DFT results

SCAN+rVV10 predicts that Pt$_{3}$Sc$_{2}$Mg$_{2}$ (space group R$\bar{3}$m, rhombohedral) (-1.5% biaxial strain in the (0001) plane) has a theoretical energy band gap of 0.00 eV.

HSE gives WRu8 (space group I4/mmm) (+4.5% shear strain between [001] and [110]) a theoretical energy band gap of 0.00 eV.